Calculated properties

1. molybdenum thermal ALD on the Mo(110) surface by alternating Mo(CH2CHCHCH2)3 and N2O pulses, doses: 10 Pa for 2 s then 100 Pa for 10 s, with 5 s purges: a mean-field microkinetic model on RPBE//rev-vdW-DF2 (worse than guessing on published processes) (remark: this model missed its lab check; depends on steps whose barriers are unknown; the precursor already loosens a ligand as it lands; the model has no sink for the precursor's carbon, so any that stays limits growth; saturation is unsure, as dense layers rebuild the surface; self-limited growth, with solid Mo4O11 favoured) net number of Mo atoms deposited per unit area per cycle at 300 °C 1.2 atoms/nm²